DFT results

PBEsol ΔSCF on r2SCAN+rVV10 geometries gives a C atom (in C7H11HfN; bonded to H, 2 C and Hf; one of 5 alike) of the adsorbed product of the step O-H* + O-Hf(C5H5)(NMe2)2* → (O)2Hf(C5H5)(NMe2)* + HNMe2 (earlier: HfCp(NMe2)3 binds at O-H and loses NMe2 as HNMe2) on amorphous SiO2 with 4.1 OH per nm² (coverage 0.69 per nm²) (remark: its lab check passed, but had no case like this; one small patch, and a learned potential made the glass; the surface is metastable, as it has a lower form; the product may have lower forms) a C 1s core-level binding energy (CLBE, from the surface's pre-adsorption vacuum level, aligned to one measured peak) of 290.73 eV.